First-principles data

lanthanum manganite (No. 221); r2SCAN+U; Im ε_inter at ħω = 0.5 eV: 2.4; Im ε_inter at ħω = 0.75 eV: 2.6; Im ε_inter at ħω = 1 eV: 3.1; Im ε_inter at ħω = 1.25 eV: 4.1; Im ε_inter at ħω = 1.5 eV: 3.9; Im ε_inter at ħω = 2 eV: 3.0
ZrPtZn₂ (No. 216); r²SCAN; Im ε_inter at ħω = 0.5 eV: 1.2; Im ε_inter at ħω = 0.75 eV: 16; Im ε_inter at ħω = 1 eV: 23; Im ε_inter at ħω = 1.25 eV: 29; Im ε_inter at ħω = 1.5 eV: 35; Im ε_inter at ħω = 2 eV: 19
Hf₂ZrNiCu₂Ga₃ (No. 38); r²SCAN; Im ε_inter at ħω = 3 eV: 15; Im ε_inter at ħω = 5 eV: 11
Ti₆V₇ (No. 166); r²SCAN; Im ε_inter at ħω = 0.5 eV: 119; Im ε_inter at ħω = 0.75 eV: 67; Im ε_inter at ħω = 1 eV: 43; Im ε_inter at ħω = 1.25 eV: 40; Im ε_inter at ħω = 1.5 eV: 33; Im ε_inter at ħω = 2 eV: 34
Sr₂Rh₄Sb₃ (No. 64); r²SCAN; Im ε_inter at ħω = 0.5 eV: 72; Im ε_inter at ħω = 0.75 eV: 46; Im ε_inter at ħω = 1 eV: 35; Im ε_inter at ħω = 1.25 eV: 23; Im ε_inter at ħω = 1.5 eV: 18; Im ε_inter at ħω = 2 eV: 15
LaHfSn₃ (No. 194); r²SCAN; Im ε_inter at ħω = 0.5 eV: 28; Im ε_inter at ħω = 0.75 eV: 37; Im ε_inter at ħω = 1 eV: 41; Im ε_inter at ħω = 1.25 eV: 30; Im ε_inter at ħω = 1.5 eV: 23; Im ε_inter at ħω = 2 eV: 29
Zr₂Pd₉Zn (No. 123); r²SCAN; Im ε_inter at ħω = 0.5 eV: 32; Im ε_inter at ħω = 0.75 eV: 24; Im ε_inter at ħω = 1 eV: 9.4; Im ε_inter at ħω = 1.25 eV: 11; Im ε_inter at ħω = 1.5 eV: 20; Im ε_inter at ħω = 2 eV: 39
Ba₂FeRhO₆ (No. 225); r2SCAN+U; Im ε_inter at ħω = 0.5 eV: 1.9; Im ε_inter at ħω = 0.75 eV: 0.42; Im ε_inter at ħω = 1 eV: 1.2; Im ε_inter at ħω = 1.25 eV: 4.4; Im ε_inter at ħω = 1.5 eV: 5.4; Im ε_inter at ħω = 2 eV: 5.5